Calculated properties

Task: estimate the B2GP-PLYP-D3(BJ)//ωB97X-D3(BJ) result for the reaction V(OH)$_4$(g) + e⁻ → V(OH)$_3$⁺(g) + OH(g) + 2e⁻ (remark: not checked against measurements).
Answer: thermochemical threshold at 0 K 11.39 eV

Task: estimate the LAK on r2SCAN geometries result for an O atom (bonded to 2 In and 1 Zn at 1.91 to 2.09 Å) in amorphous In-Ga-Zn oxide (In:Ga:Zn = 2:2:1) (defect-free, quenched sample 4) (remark: such values missed their lab check; a learned potential made the glass).
Answer: ¹⁷O QCC (C_Q) 5.45 MHz

Q: What does r2SCAN+rVV10 give for chlorine at an interstitial site in cadmoselite (CdSe)?
A: The minimum Cl–Cd interatomic distance in charge state -1 is 2.67 Å.

Task: estimate the DFT-HSE06 result for a V_O–2F complex near the a-SiO$_2$/a-InGaZnO$_4$ interface in model 2 (within non-crystalline InGaZnO$_4$, 2.3 Å from interface no. 1) (remark: one site in one model; the defect moves or rebonds away from this site; an unsure charge correction; a lower structure may be missing; not checked against measurements).
Answer: E$_{bind}$(2 F) referenced to free atoms, positive for binding, at E$_F$ = E$_V$ of a-InGaZnO$_4$ 3.02 eV, total binding energy with respect to 2 isolated F atoms (positive = stable), Fermi level at the middle of the a-InGaZnO$_4$ band gap 5.65 eV and E$_{bind}$(2 F) referenced to free atoms, positive for binding, at E$_F$ = E$_C$ of a-InGaZnO$_4$ 8.27 eV

Task: estimate the ωB97M-V//ωB97X-D3(BJ) result for the product complex of the gas-phase reaction Zr(N(CH3)2)4 + HOSiH2OSiH2OH → Zr(OSiH2OSiH2OH)(N(CH3)2)3 + HN(CH3)2 (singlet; path: proton relay through the neighboring OH; second reactant: a molecular model of a pair of neighbouring silanols; surface modeled: silica) (remark: not checked against measurements).
Answer: H − H(separated reactants) at 298 K -193.9 kJ mol⁻¹

Task: estimate the DFT-HSE06 result for an O vacancy with added 2 F near the interface of amorphous Al2O3 on amorphous InGaZnO4 (2.0 Å into the amorphous Al2O3 from interface 2) (remark: one site in one model; a lower structure may be missing; not checked against measurements).
Answer: dissociation energy into 2 separate interstitial F atoms 4.2 Å into amorphous Al$_2$O$_3$ (positive if bound), Fermi level at the valence band maximum of amorphous InGaZnO$_4$ 1.58 eV, F binding energy, positive when bound, referenced to 2 separate F_i 4.2 Å into a-Al$_2$O$_3$, E$_F$ at mid-gap of a-InGaZnO$_4$ 1.58 eV and binding energy relative to 2 separated F interstitials 4.2 Å deep in amorphous Al$_2$O$_3$ (positive for binding), with the Fermi level at the a-InGaZnO$_4$ CBM 1.58 eV

Task: estimate the r2SCAN with HSE06 band edges result for a scandium dopant on a carbon site in β-CSi (remark: less sure for a partly filled d or f shell; a charge may not be stable; an unsure finite-size correction; this method missed its lab check).
Answer: transition level ε(4+/3+) measured from the VBM 0.19 eV and transition level ε(4+/3+) measured down from the CBM 2.04 eV

Q: What does ωB97M-V//ωB97X-D3(BJ) give for e + MoF$_2$Cl$_2$ → Cl + MoF$_2$Cl+ + 2e (dissociative ionization, gas phase) (remark: not checked against measurements)?
A: The thermochemical threshold at 0 K is 12.55 eV.

Q: What does scalar-relativistic PBE0 give for the Ti + Se system (two neutral atoms in free space) (lowest electronic state found, relative to the separated-atom limit) (remark: not checked against measurements)?
A: The interaction energy at a separation of 0.6 Å is 712.7 eV, the interaction energy at a separation of 0.7 Å is 434.1 eV, the interaction energy at a separation of 0.8 Å is 276.4 eV, the interaction energy at a separation of 0.9 Å is 177.4 eV, the interaction energy at a separation of 1 Å is 113.3 eV and the interaction energy at a separation of 1.1 Å is 72.16 eV.

Q: What does detailed balance with unit sticking on optB88-vdW//rev-vdW-DF2 give for adsorbed CH$_3$ on N/Ti-terminated TiN(100) (remark: the same calculation in rev-vdW-DF2 missed its lab check on binding energies)?
A: The log10 k$_{des}$(200 °C) in s⁻¹ is -3.5, the log10 k$_{des}$(300 °C) in s⁻¹ is -0.3 and the log10 k$_{des}$(400 °C) in s⁻¹ is 2.0.

Task: estimate the LAK on r2SCAN geometries result for a Ga atom (bonded to 4 O at 1.84 to 1.93 Å) in amorphous GaZnO_x (Ga/Zn = 5/1) (quenched sample no. 1, free of defects) (remark: such values missed their lab check; a learned potential made the glass).
Answer: C_Q(⁷¹Ga) 13.4 MHz

Task: estimate the r2SCAN+rVV10 result for the reaction Si-F + HCl → Si-Cl + HF of one molecule with one Si-F bond in fluorosilicate glass (SiOF) with 7% F (modelled as Si36F8O68) (at one 1.58 Å bond picked for a low transition state, with the attacked Si bonded to F at 1.58, O at 1.60, O at 1.61 and O at 1.61 Å, and the leaving F to 1 Si) (remark: this method missed its lab check on reaction energies; the glass is a bond-switching model).
Answer: reaction energy ΔE (from the isolated molecule and bare glass, byproduct released as gas, negative if favorable) 0.54 eV

Task: estimate the detailed balance with unit sticking on optB88-vdW//rev-vdW-DF2 result for HN(CH$_3$)$_2$ on tetragonal WSi$_2$(112) with Si termination (remark: the same calculation in rev-vdW-DF2 missed its lab check on binding energies).
Answer: log10 k$_{des}$(200 °C) in s⁻¹ 2.6, log10 k$_{des}$(300 °C) in s⁻¹ 5.0 and log10 k$_{des}$(400 °C) in s⁻¹ 6.7

Task: estimate the LAK on r2SCAN geometries result for an O atom (bonded to 2 Ga and 2 Zn; 3.81 Å from the defect) at an O vacancy holding one H (charge -1; as H on metal; the missing O was bonded to 3 Ga; nearest metals Ga at 1.4 Å, Ga at 1.6 Å, Ga at 2.2 Å, Ga at 3.4 Å and Zn at 3.4 Å) in amorphous GaZnO_x (Ga/Zn = 2/1) (remark: such values missed their lab check; a learned potential made the glass; metals trap two of the electrons, and in HSE06 such forms are almost never as stable as charge +1).
Answer: ¹⁷O QCC (C_Q) 3.46 MHz

Q: What does ωB97M-V/SMD//B3LYP-D4 give for the cleavage of the Si–Si bond in the Si cluster model Si(SiH$_3$)(OH)$_2$-SiH$_3$ by HF in water (3 added explicit waters, c(etchant) = 1 mol/L, along the associative path) (remark: this method missed its lab check)?
A: The activation free energy at 25 °C (largest rise from the reactants or any earlier minimum) is 70.8 kJ mol⁻¹, the log10(k$_{Eyring}$/s⁻¹) per bond at 25 °C with 1 mol/L etchant is 0.4 and the per-bond log_10(k$_{TST}$/L mol⁻¹ s⁻¹) at 25 °C in the dilute limit is 0.4.

Q: What does LDA on r2SCAN+rVV10 geometries give for a freestanding MgO thin film with (110) surfaces and 10 cation layers derived from the Fm-3m rocksalt structure (2×2 surface unit cell, area 50 Å², HF adsorbed on both sides, 5 on each) (remark: not checked against measurements; some molecules are loosely bound and turn easily; sensitive to the arrangement of H)?
A: The absolute vacuum-level difference between the two surfaces is 0.02 eV.

Q: What does RPBE//r2SCAN+rVV10 give for the reaction SiH4(g) → SiH3* + H* (dissociative adsorption; SiH3 goes to the Ge atom and H to the Si atom) at the two atoms of one dimer (bare Si and bare Ge) on clean Si(001)-2×1 (2.36 nm² cell) (remark: not checked against measurements)?
A: The precursor-state adsorption energy before reaction (negative = bound) is 0.13 eV and the ΔE$_{rxn}$ from the separated reactants to the product is -1.31 eV.

Q: What does LAK on r2SCAN geometries give for Si$_3$Ge in the P-4m2 structure with 1.04% substitution of Si by Al (3.8×10²⁰ cm⁻³) (ordered alloy, periodic array of neutral dopants, site beside 2 Si and 2 Ge, at the undoped r2SCAN lattice, site symmetry mm2, no spin-orbit coupling) (remark: not checked against measurements)?
A: The computed band gap of the pristine host is 0.928 eV.

Task: estimate the DFT-r2SCAN result for a regular As-As bond with added F near the interface of Al2O3 on As-terminated In0.5Ga0.5As(001) (1.2 Å deep in In$_{0.5}$Ga$_{0.5}$As, interface 1, top As-terminated In$_{0.5}$Ga$_{0.5}$As(001)/Al$_2$O$_3$ interface) (remark: one site in one model; shallow levels aren't counted; the passivant doesn't stay bonded at the defect; includes a wider rearrangement of the stack).
Answer: defect charge q stable over the whole In$_{0.5}$Ga$_{0.5}$As bandgap -1 e

Q: What does DLPNO-CCSD(T)/CBS//B3LYP-D4 plus ωB97M-V/SMD solvation give for the aqueous cleavage of the Si-C bond of SiF3-CH3 (a cluster model of a low-k organosilicate) by HF (3 further explicit waters, etchant at 1 mol/L, associative path) (remark: this method missed its lab check)?
A: The activation free energy at 25 °C (largest rise from the reactants or any earlier minimum) is 150.3 kJ mol⁻¹ and the log10(k$_{Eyring}$/s⁻¹) per bond at 25 °C with 1 mol/L etchant is -13.5.

Q: What does DFT-r2SCAN give for a technetium dopant on a gallium site in monoclinic Ga$_2$O$_3$ (at the Ga site with 6 O neighbors (average distance 2.00 Å), spin moment 1 μB in the +3 charge state and 2 μB in the +2 charge state, with the +3 charge state in a metastable structure) (remark: one charge would lose its carrier to a band; the host also self-traps holes; such barriers missed their lab check, and real ones can be far lower)?
A: The classical hole capture barrier at charge +2 from the configuration coordinate diagram is 0.35 eV.

Task: estimate the HSE06 + one-dimensional multiphonon theory result for an osmium dopant on a silicon site in beta-N$_4$Si$_3$ (net spin moment: 1 μB for charge -1, 0 μB for charge -2, metastable defect configuration for charge -2) (remark: one charge is never the lowest (negative U); a lower electronic state was found; depends on where the coupling is taken; such values missed their lab check badly, and real capture can be far faster).
Answer: direct multiphonon electron capture cross-section at 300 K, charge state -1 3.1e-18 cm², direct multiphonon electron capture cross-section at 150 K, charge state -1 3.6e-19 cm², direct multiphonon electron capture cross-section at 450 K, charge state -1 9.3e-18 cm², direct multiphonon rate coefficient for electron capture at T = 300 K into the defect with initial charge q = -1 4.3e-11 cm³/s and apparent activation energy for thermally activated electron capture, from σ$_n$(T) near 300 K, capture at charge -1 0.07 eV

Q: What does ωB97M-V/SMD//B3LYP-D4 give for the rupture of the Si–Si bond in Si(SiH$_3$)(OH)$_2$-SiH$_3$ (a cluster representing silicon) by hydrolysis in aqueous medium with HF as promoter (1 M etchant, +3 explicit H2O, direct reaction, no adduct formed) (remark: this method missed its lab check; the change with temperature is unreliable)?
A: The activation free energy at 80 °C (largest rise from the reactants or any earlier minimum) is 110.7 kJ mol⁻¹ and the log10(k$_{Eyring}$/s⁻¹) per bond at 80 °C with 1 mol/L etchant is -3.5.

Task: estimate the RPBE//r2SCAN+rVV10 result for the reaction 1/2 O2(g) → O(surface) on copper (110) surface, bare before adsorption, with 2.8 × 10¹⁴ O atoms/cm² adsorbed (lateral cell area of 0.72 nm²) (remark: r2SCAN+rVV10 missed its lab check; a rebuilt layer, which a real surface needn't reach).
Answer: cumulative average reaction energy up to this coverage, starting from zero -1.41 eV and average reaction energy from 1.4 per nm² to this coverage -1.67 eV